First-principles data

Within r²SCAN, Ge3Te4(010) surface (space group C2/m) (9.9 Å film) (remark: doubtful: the cells may differ in a second way, such as a distortion that only some of them made, so their differences needn't come from the stated change) is found to have a surface formation energy of 0.17 J/m2.
Within r²SCAN, a neutral Cu interstitial in CaScCuS2Te (space group Cmcm) (36-atom cell) is found to have a maximum host-atom displacement of 0.254 Å.